DFT results

Sn$_{2}$Ir [Fm-3m] by r2SCAN → width of the spectral range with hyperbolic behavior 0.00 eV, chroma 6, L* 73, color coordinate a* 2, colour coordinate b* 6, smallest eigenvalue of the plasma frequency tensor 6.00 eV
HfB$_{2}$O$_{5}$ [P2$_{1}$], temperature: 300 by HSE06 → c-axis κ$_{l}$ at T = 300 K obtained by solving the BTE at the HSE06 level 10.96 W/m·K
(110) PdHgCs$_{2}$F$_{6}$ surface [Fm-3m] by r2SCAN (remark: perhaps lowered by a distortion) → surface energy 0.49 J/m^2
YOF [P2$_{1}$/m], temperature: 300 by Boltzmann equation in PET-MAD, on a structure that the potential relaxed and DFT didn't → relative weight of the Wigner coherence term in κ$_{lat}$ at 300 K (BTE with an ML interatomic potential) 3.00 %, four-phonon scattering fraction for heat-carrying phonons at 300 K (BTE, MLIP) 4.0 %, phonon MFP at 50% of cumulative κ$_{L}$ at 300 K from the Boltzmann transport equation with an MLIP 28.4 nm, a-axis lattice thermal conductivity at 300 K (BTE, machine-learned potential) 7.70 W/m·K, lattice thermal conductivity along the b axis at 300 K from the Boltzmann transport equation with a machine-learning potential 13.41 W/m·K, κ$_{L}$,c(300 K) from MLIP + phonon BTE 11.14 W/m·K
TiZr$_{3}$N$_{4}$ [P-3m1] by r2SCAN → cell volume per atom 11.4 Å3/atom
Be$_{3}$Ni$_{2}$Co [P-3m1] by r2SCAN → net magnetization 0.00 μB/atom
BeAl3As3S [Pmn21] by HSEsol → cell volume per atom 20.2 Å3/atom
MgPbSe$_{2}$ [R-3m] by r2SCAN+rVV10 → cell volume per atom 24.6 Å3/atom
TiTeSe [P3m1] by r2SCAN+rVV10, from the Fermi surface → ⟨ω$_{p}$⟩ 2.18 eV
(001) Co$_{2}$YB$_{2}$ surface [I4/mmm], treated as non-magnetic by PBEsol → surface energy 2.12 J/m^2
(221) WErB$_{4}$ surface [Cmmm] by r2SCAN → work function 4.23 eV
SnSi [F-43m], temperature: 300 by r2SCAN+rVV10 → maximum directional lattice thermal conductivity at 300 K from the Boltzmann transport equation with r2SCAN 79.50 W/m·K, average lattice thermal conductivity κ$_{L}$ at 300 K without isotope scattering (Boltzmann transport equation, r2SCAN) 100.85 W/m·K, relative weight of four-phonon processes in the scattering of heat-conducting phonons at 300 K (r2SCAN Boltzmann transport) 17.4 %, Λ at κ$_{cum}$/κ$_{L}$ = 0.5 (r2SCAN phonon BTE, 300 K) 763.9 nm, BTE-calculated LTC along the a axis at 300 K using r2SCAN 79.50 W/m·K, lattice thermal conductivity along the b axis at 300 K (BTE, r2SCAN) 79.50 W/m·K
(012) CdCs$_{2}$GeTe$_{4}$ surface [Pca2$_{1}$] by r2SCAN+rVV10 → surface energy 0.29 J/m^2
Al$_{2}$ZnGeN$_{4}$ [I-4], temperature: 300 by Boltzmann equation in r2SCAN → directionally averaged lattice thermal conductivity κ$_{L}$ at 300 K from the r2SCAN phonon BTE 71.46 W/m·K, lattice thermal conductivity along the least conductive direction at 300 K (r2SCAN) 70.3 W/m·K, r2SCAN Boltzmann-transport lattice thermal conductivity anisotropy (highest/lowest direction) at 300 K 1.05, average relative linewidth ⟨Γ/ω⟩ at 300 K from the r2SCAN phonon Boltzmann equation 0.39 %, r2SCAN BTE coherent share of κ$_{lat}$ at 300 K 0.14 %
SnIr$_{2}$Sb [Pmc2$_{1}$] by r2SCAN → incompressibility 148 GPa
(100) WPtO$_{4}$ surface [Cmmm] by r2SCAN+U → surface energy 0.03 J/m^2
CuBaPH [P4/nmm] by r2SCAN+rVV10 → net magnetization 0.00 μB/atom
Au$_{2}$ZnO$_{2}$ [P4$_{1}$2$_{1}$2] by r2SCAN → net magnetization 0.00 μB/atom
Ta$_{2}$HfMg$_{3}$La$_{4}$Ba$_{2}$O$_{18}$ [P2$_{1}$/c] by HSE06 → calculated minimum direct band gap 5.78 eV
(31-1) Nb$_{3}$Cr$_{2}$AlO$_{12}$ surface [P2/c] by r2SCAN → ionization energy 6.05 eV
NiMgO$_{2}$ [R-3m] by r2SCAN+U → formation energy per atom -2.14 eV atom⁻¹
Ti$_{2}$ScB$_{2}$N$_{2}$ [P-3m1] by r2SCAN → cell volume per atom 9.5 Å3/atom
GaGe2Si2As [P212121] by r2SCANh → cell volume per atom 22.4 Å3/atom
AgScSe2 [R-3m], temperature: 600, bands: hse06, doping: 21 by r2SCAN's bands fitted to HSE06's (with spin-orbit coupling) → bandgap of the input band structure (HSE06 with spin-orbit coupling, negative if the bands overlap) 1.79 eV